Computed values

According to HSE06-D3(BJ)//r2SCAN+rVV10, the etch step (*Si)SiBr3 → *SiBr + SiBr2(g) (SiBr2 leaving; once the site has reacted with 2 HBr) on Si(100)-2×1 with the dangling bond of every dimer atom saturated by one H (1.18 nm² cell) (remark: its k-points omit Γ, so the gap may be too wide) has a calculated pre-reaction bandgap of the thin slab with surface states of 2.24 eV, a slab HOMO energy vs. vacuum before the reaction step of -5.80 eV and a position of the slab's lowest empty level prior to reaction, with the vacuum level set to zero of -3.56 eV.

According to a collision-limit estimate on PBE0-D3(BJ), the gas-phase reaction GaF3(CO) → GaF3 + CO (remark: not checked against measurements) has an upper-limit estimate of log10(k∞ / s⁻¹) at T = 200 °C of 11.2, an upper-limit estimate of log10(k∞ / s⁻¹) at T = 300 °C of 12.1 and an upper-limit estimate of log10(k∞ / s⁻¹) at T = 400 °C of 12.8.

At the r2SCAN+rVV10 on rescaled rev-vdW-DF2 geometries level, Hf substituting for one Si atom at a depth of 3.0 Å in Co/Si-terminated CoSi(100) (remark: the same calculation in rev-vdW-DF2 missed its lab check on pure metals; the slab may have a lower magnetic state) shows a segregation energy relative to the equivalent site 4.4 Å below the surface (negative if this site is favored) of -0.16 eV.

According to r2SCAN-D4//ωB97X-D3(BJ), the gas-phase dissociative ionization e⁻ + SnMe3(OCH2CF3) → SnMe2(OCH2CF3) + CH3⁺ + 2 e⁻ (remark: not checked against measurements) has a thermochemical threshold Eth(0 K) of 12.80 eV.

At the r2SCAN+rVV10 level, the reaction O-Zr(NMe2)3* → O-ZrH(NMe2)2* + MeN=CH2 (β-hydride elimination; following O-H* + Zr(NMe2)4 → O-Zr(NMe2)3* + HNMe2; the grafted Zr is bonded to one O and one OH of the surface) on α-cristobalite SiO2(101) with 4.9 single silanols per nm² (1.63 nm² cell) shows a Zr–H distance for the bond formed in the reaction, in the product of 1.96 Å.

According to HSE06, oxygen vacancy in amorphous In–Ga–Zn–O (In:Ga:Zn = 1:4:1) (Fermi level at the conduction band minimum, against ½O2) (remark: a learned potential made the glass; not checked against measurements) has a sample-to-sample standard deviation of E_form at the most favourable site, charge state +2 of 0.35 eV and a sample-to-sample standard deviation of E_form at the most favourable site, charge state 0 of 0.27 eV.

According to ωB97M-V without VV10//ωB97X-D3(BJ), gaseous Hf(OMe)3 (name: trimethoxohafnium) (remark: not checked against measurements) has a static isotropic electronic polarizability α_iso of 16.1 Å3.

According to rev-vdW-DF2, the reaction CH2CH* → CH2C* + H* on Si-terminated C54-TiSi2(111) has a r(C···H) of the scissile bond in the transition structure of 1.57 Å, an absolute value of the transition-state imaginary frequency, frozen slab of 1071 1/cm, a q_ads(TS), net Bader charge of -2.08 e and a ZPE correction to Ea,fwd of -0.17 eV.